The (10-12) surface of Ir2B3 (P63/mmc) was studied in r2SCAN (remark: perhaps lowered by a distortion), where its surface energy equals 1.76 J/m2.

the intermetallic Hf$_2$V$_3$Co(11$\bar{2}$3) surface (R$\bar{3}$m, no. 166) (ISPIN = 1) was studied in r2SCAN, where its surface energy equals 2.65 J/m2.

The (10$\bar{1}$1) facet of nickel sulfide Ni$_3$S$_8$ (R$\bar{3}$, no. 148) was studied in r²SCAN+rVV10, where its surface energy equals 0.62 J/m2.

Within r2SCAN, the (010) facet of niobium silicide Nb$_6$Si$_5$ (Ibam, no. 72) is found to have a surface energy of 2.07 J/m2.

Within r2SCAN, the (11$\bar{2}$0) facet of niobium sulfide Nb$_3$S$_4$ (P6$_3$/m, no. 176) is found to have a surface energy of 0.92 J/m2.

the intermetallic SrAg$_9$Zn$_2$(101) surface (I4$_1$/amd, no. 141) was studied in r2SCAN, where its surface energy equals 0.93 J/m2.

In the lab, Si3N4 (phase not stated) shows a mean surface energy of 1.8 J/m² (clean powder surface). Within r2SCAN, the (21-31) surface of α-Si3N4 (P31c) (remark: may be polar) is found to have a surface energy of 3.02 J/m2.

Within r2SCAN, the Sr$_2$GeO$_4$(011) surface (Pna2$_1$, no. 33) is found to have a surface energy of 0.92 J/m2.